DFT results

Calculations on GeSc2Se2Te2 in Imm2, No. 44 with DFT (PBE) yield a computed band-gap energy of 0.24 eV.
With DFT (PBE), we obtain for CdZnSeTe (11-20) in P3m1, No. 156 (8.6 Å thick film) an E_vac − E_VBM of 5.53 eV.
With HSE06@PBE, we obtain for rock-salt LiCl (110) (14.3 Å thick film) an electron affinity (EA) of 1.32 eV.
Calculations on the point defect v_{O} (q = 0) in cubic ReO3 in Pm-3m, No. 221 (32-atom host supercell) with DFT (PBEsol) (remark: doubtful) yield a DOS near EF (about ±0.4 eV) of 0.321 states/eV per atom.